Calculated properties

* orthorhombic InS: HSEsol magnetization M 0.00 Bohr magnetons per atom